Simulation summary

C11H11N5O7 (P-1) was studied in r2SCAN+rVV10, where its mh* (∥ a) equals 1.3 m_0.
Within r2SCAN+rVV10, Ga2SnGeS6 (Fdd2) is found to have a mh* (∥ a) of 0.84 m_0, a hole effective mass along c of 4.0 m_0 and a b-axis hole mass mh,b of 6.0 m_0.
Within r2SCAN+U, Ba2Co(BO3)2 (C2/m) is found to have a b-axis hole mass mh,b of 7.3 m_0 and a hole effective mass at 7° from the normal to the ab plane of 33 m_0.
Within r2SCAN+U, LiCr2TiO6 (P1) is found to have a mh* (23° from c) of 1.9 m_0, an effective hole mass at 22 degrees from the direction perpendicular to the a–c plane of 3.4 m_0 and a mh* (21° from a) of 8.8 m_0.
Within r2SCAN, SrCuCrSe3 (P21/m) is found to have a b-axis hole mass mh,b of 0.32 m_0, a hole effective mass at 4° from the a* axis of 4.5 m_0 and a mh* (4° from c) of 38 m_0.
Within r2SCAN, Mg2TaN3 (C2/c) is found to have a mh* (26° from a) of 0.40 m_0, a hole effective mass at 26° from the normal to the ab plane of 0.78 m_0 and a b-axis hole mass mh,b of 1.3 m_0.
CH3Cl (Cmc21) was studied in r2SCAN+rVV10, where its hole effective mass along c equals 2.5 m_0, its b-axis hole mass mh,b equals 2.5 m_0 and its mh* (∥ a) equals 5.2 m_0.
Hg6Ge2O7 (C2/m) was studied in r2SCAN, where its hole effective mass along c equals 0.58 m_0, its b-axis hole mass mh,b equals 2.1 m_0 and its hole effective mass perpendicular to the bc plane equals 7.7 m_0.
KWCl6 (C2/c) was studied in r2SCAN+U+rVV10, where its b-axis hole mass mh,b equals 4.5 m_0, its effective hole mass 4° away from the [101] direction equals 12 m_0 and its effective hole mass 5° away from the [10−1] direction equals 18 m_0.
Within r2SCAN, Na3CuO3 (P42/mnm) is found to have a m* of holes parallel to the (001) plane of 16 m_0 and a hole effective mass along c of 23 m_0.
C9H8ClNO3 (P-1) was studied in r2SCAN+rVV10, where its effective hole mass 6° away from the [110] direction equals 3.5 m_0, its effective hole mass 12° away from the [101] direction equals 7.3 m_0 and its effective hole mass 20° away from the [1−10] direction equals 37 m_0.
Within r2SCAN, Na2LiRuF6 (P21/c) is found to have a b-axis hole mass mh,b of 16 m_0.
Na2DyPuO6 (R3) was studied in r2SCAN, where its m* of holes parallel to the (001) plane equals 4.2 m_0 and its hole effective mass along c equals 3.7 m_0.
Within r2SCAN, RbNa2VO4 (I-42m) is found to have a m* of holes parallel to the (001) plane of 5.4 m_0 and a hole effective mass along c of 13 m_0.
Bi2ZnMnO6 (R3) was studied in r2SCAN+U, where its m* of holes parallel to the (001) plane equals 2.5 m_0 and its hole effective mass along c equals 4.7 m_0.
NaY2AgS4 (Imma) was studied in r2SCAN, where its hole effective mass along c equals 0.46 m_0, its mh* (∥ a) equals 0.98 m_0 and its b-axis hole mass mh,b equals 1.0 m_0.
C6H10GdN3O11P2 (C2/c) was studied in r2SCAN+rVV10, where its b-axis hole mass mh,b equals 5.7 m_0 and its hole effective mass at 15° from the a* axis equals 24 m_0.
Within r2SCAN, MgBe2Se3 (Cc) is found to have a mh* (⊥ ab plane) of 0.38 m_0, a mh* (∥ a) of 1.5 m_0 and a b-axis hole mass mh,b of 1.8 m_0.
Within r2SCAN+rVV10, CaGdCuTe3 (Cmcm) is found to have a hole effective mass along c of 0.33 m_0, a mh* (∥ a) of 1.0 m_0 and a b-axis hole mass mh,b of 1.4 m_0.
Fr4CdNi3F12 (R-3m) was studied in r2SCAN+U, where its m* of holes parallel to the (001) plane equals 33 m_0.
AlSiPo (R-3m) was studied in r2SCAN+rVV10, where its m* of holes parallel to the (001) plane equals 0.94 m_0 and its hole effective mass along c equals 0.13 m_0.
C22H12Cl2 (P21/c) was studied in r2SCAN+rVV10, where its b-axis hole mass mh,b equals 0.98 m_0 and its mh* (∥ a) equals 13 m_0.
C11H15NO4 (P21) was studied in r2SCAN+rVV10, where its b-axis hole mass mh,b equals 9.6 m_0 and its mh* (3° from a) equals 12 m_0.
Within r2SCAN+rVV10, C14H8Mn2N12W (P-1) is found to have a hole effective mass along c of 4.0 m_0.